Simulation summary

Crystal; System; Method; Remark; Result
the aqueous cleavage of the Ge-O bond of Ge(OH)3-OGe(OH)3 (a cluster model of GeO2) by HF2⁻ with NH4⁺; 3 further explicit waters, etchant at 1 mol/L, its parts already together, associative path; r2SCAN-D4/SMD//B3LYP-D4; this method missed its lab check; "effective activation Gibbs energy at 25 °C (maximum rise above the lowest preceding minimum, reactants included) 22.6 kJ/mol; log10 of the reaction rate per bond in 1/s from the Eyring equation at 25 °C with the preassociated etchant complex at 1 M 8.8"
aqueous cleavage of the Si-Ge bond of SiH2-Ge on an edge of a ten-atom cage cut from silicon and capped with H, as on a (100) face, with Si elsewhere (a cluster model of SiGe) by HF2⁻; extra explicit waters: 3, etchant: 1 M, mechanism: associative; LC-ωPBE-D3(BJ)/SMD//B3LYP-D4; "this method missed its lab check; rough, as its top isn't a saddle; ωB97M-V's barriers for Ge and SiGe are far above those from measured etch rates"; "effective activation Gibbs energy at 25 °C (maximum rise above the lowest preceding minimum, reactants included) 101.7 kJ/mol; log10(k_Eyring/s⁻¹) per bond at 25 °C with 1 mol/L etchant -5.0"
Al–N bond oxidation in AlCl2(H2O)-NH2 (AlN cluster model) by aqueous H2O2; 3 extra explicit H2O, [etchant] = 1 M, multistep oxidation pathway; DLPNO-CCSD(T)/CBS//B3LYP-D4 plus ωB97M-V/SMD solvation; "this method missed its lab check; B3LYP-D4 and ωB97M-V disagree, so the saddle may be misplaced; the metal has fewer neighbors than in many solids, so may react far more easily than its film; the metal may hold too few waters; ωB97M-V's barriers on metals are below measured ones"; "effective activation Gibbs energy at 25 °C (maximum rise above the lowest preceding minimum, reactants included) 164.5 kJ/mol; log10(k_Eyring/s⁻¹) per bond at 25 °C with 1 mol/L etchant -16.0"
O-O-bond-conserving cleavage of the Si-N bond of Si(OH)3-NHSi(OH)3 by anionic HO2⁻ in water (cluster model of silicon nitride); extra explicit waters: 3, etchant: 1 M, mechanism: associative; LC-ωPBE-D3(BJ)/SMD//B3LYP-D4; "this method missed its lab check; ωB97M-V's Si-N barriers are far below those from measured etch rates"; "effective activation Gibbs energy at 25 °C (maximum rise above the lowest preceding minimum, reactants included) 44.8 kJ/mol; log10(k_Eyring/s⁻¹) per bond at 25 °C with 1 mol/L etchant 4.9"
Ge-H cleavage, GeH2(GeH3)-H cluster for Ge, water assisted by H3PO4, aqueous; reactants plus 3 explicit H2O, etchant conc. 1 M, direct non-adduct route; PBE0-D3(BJ)/SMD//B3LYP-D4; "this method missed its lab check; ωB97M-V's barriers for Ge and SiGe are far above those from measured etch rates"; "effective activation Gibbs energy at 25 °C (maximum rise above the lowest preceding minimum, reactants included) 146.7 kJ/mol; log10(k_Eyring/s⁻¹) per bond at 25 °C with 1 mol/L etchant -12.9"
Zn–Se bond oxidation in Zn(OH)(H2O)2-SeH (ZnSe cluster model) by aqueous H2O2; 3 extra explicit H2O, [etchant] = 1 M, multistep oxidation pathway; ωB97M-V/SMD//B3LYP-D4; "this method missed its lab check; probably too high, as this functional overestimates saddles with a long O-O bond; the metal has fewer neighbors than in many solids, so may react far more easily than its film; the metal may hold too few waters; ωB97M-V's barriers on metals are below measured ones"; "effective activation Gibbs energy at 25 °C (maximum rise above the lowest preceding minimum, reactants included) 116.9 kJ/mol; log10(k_Eyring/s⁻¹) per bond at 25 °C with 1 mol/L etchant -7.7"
oxidative attack of H2O2 on the Si–Si bond of Si(SiH3)F2–SiH3 (a cluster representing silicon) in water; 1 extra explicit H2O, 1 M etchant, multistep oxidation; ωB97M-V/C-PCM//B3LYP-D4; this method missed its lab check; "effective activation Gibbs energy at 25 °C (maximum rise above the lowest preceding minimum, reactants included) 117.1 kJ/mol; log10(k_Eyring/s⁻¹) per bond at 25 °C with 1 mol/L etchant -7.7"
the aqueous cleavage of the Si-Si bond of SiH(SiH3)2-SiH3 (a cluster model of silicon) by F⁻; 2 further explicit waters, etchant at 1 mol/L, an alternative to the lowest path found, direct path with no adduct; r2SCAN-D4/SMD//B3LYP-D4; "this method missed its lab check; rough, as a constrained structure stands in for a saddle"; effective activation Gibbs energy at 25 °C (maximum rise above the lowest preceding minimum, reactants included) 106.5 kJ/mol
Ti-O bond breaking by F⁻(aq) in TiO2 modeled as a Ti(OH)3-OTi(OH)3 cluster; 2 additional explicit waters, etchant concentration 1 mol L⁻¹, via initial coordination of the entering ligand to the metal, not the lowest route located; PBE0-D3(BJ)/SMD//B3LYP-D4; "this method missed its lab check; the metal has fewer neighbors than in many solids, so may react far more easily than its film; the metal may hold too few waters; ωB97M-V's barriers on metals are below measured ones; forms with a further bridge, which can be much lower, were left out"; effective activation Gibbs energy at 25 °C (maximum rise above the lowest preceding minimum, reactants included) 46.7 kJ/mol
the aqueous cleavage of the Si-C bond of SiF3-CH2NH2 (a cluster model of a low-k film, as made or after a plasma) by acid hydrolysis with H3O⁺; 3 further explicit waters, etchant at 1 mol/L, associative path; DLPNO-CCSD(T)/CBS//B3LYP-D4 plus ωB97M-V/SMD solvation; this method missed its lab check; "overall free-energy barrier ΔG‡ (25 °C, largest climb from the reactants or any earlier minimum, even an off-pathway one) 133.5 kJ/mol; log10(k_Eyring/s⁻¹) per bond at 25 °C with 1 mol/L etchant -10.6"
aqueous SiF3-OSi(OH)F2 + HF2⁻ reaction (Si–O cleavage, SiO2 cluster model); extra explicit waters: 3, etchant: 1 M, mechanism: associative; ωB97M-V/C-PCM//B3LYP-D4; this method missed its lab check; "overall free-energy barrier ΔG‡ (25 °C, largest climb from the reactants or any earlier minimum, even an off-pathway one) 28.2 kJ/mol; log10(k_Eyring/s⁻¹) per bond at 25 °C with 1 mol/L etchant 7.9"
attack by H3PO4(aq) on the SiON model cluster Si(OSiH3)2(NH2)-OSiH3 with rupture of the Si–O bond; explicit solvation by 3 further H2O, 1 mol dm⁻³ etchant, associative mechanism as an alternative to the lowest route found; PBE0-D3(BJ)/SMD//B3LYP-D4; "this method missed its lab check; rough, as a constrained structure stands in for a saddle"; effective activation Gibbs energy at 25 °C (maximum rise above the lowest preceding minimum, reactants included) 46.8 kJ/mol
aqueous cleavage of the Si-Si bond of SiHF-Si on an edge of a ten-atom cage cut from silicon and capped with H, as on a (100) face (a cluster model of silicon) by acid hydrolysis with H3O⁺; microsolvated by 3 extra waters, 1 mol/L etchant, direct reaction without forming an adduct, not the most favorable path found; ωB97M-V/SMD//B3LYP-D4; "this method missed its lab check; probably too high, as the hydronium must stay beside the bond"; effective activation Gibbs energy at 25 °C (maximum rise above the lowest preceding minimum, reactants included) 150.2 kJ/mol
the aqueous cleavage of the Si-N bond of SiF2-NH in the ring SiF2NH(SiH2NH) (a cluster model of silicon nitride) by acid hydrolysis with H3O⁺; 3 further explicit waters, etchant at 1 mol/L, direct path with no adduct; r2SCAN-D4/SMD//B3LYP-D4; "this method missed its lab check; rough, as its top isn't a saddle; ωB97M-V's Si-N barriers are far below those from measured etch rates"; "effective activation Gibbs energy at 25 °C (maximum rise above the lowest preceding minimum, reactants included) 41.0 kJ/mol; log10(k_Eyring/s⁻¹) per bond at 25 °C with 1 mol/L etchant 5.6"
aqueous oxidation of the Si-H bond of Si-H on the dimer of a nine-atom cage cut from Si(100) and capped with H (a cluster model of silicon) by peracetic acid with HF; 3 explicit H2O added, c(etchant) = 1 mol/L, etchant parts already associated, alternative path other than the lowest, multistep oxidation; ωB97M-V/C-PCM//B3LYP-D4; this method missed its lab check; effective activation Gibbs energy at 25 °C (maximum rise above the lowest preceding minimum, reactants included) 146.1 kJ/mol
aqueous cleavage of the Si-O bond of the silicon oxynitride cluster model Si(NH2)(OH)2-OSiH3 by OH⁻ with N(CH3)4⁺; associative reaction path, 1 M etchant as a preformed complex, 3 added explicit waters; r2SCAN-D4/SMD//B3LYP-D4; this method missed its lab check; "effective activation Gibbs energy at 25 °C (maximum rise above the lowest preceding minimum, reactants included) 54.3 kJ/mol; log10 of the reaction rate per bond in 1/s from the Eyring equation at 25 °C with the preassociated etchant complex at 1 M 3.3"